Computed values

crystal, symmetry, theory, calculated minimum direct band gap [eV], calculated energy gap including spin-orbit interaction [eV], calculated minimum vertical band gap in the presence of SOC [eV]
Pb₃Y₂Sn₃S₁₂, Pmc2₁, HSE06, 1.42, 1.35, 1.38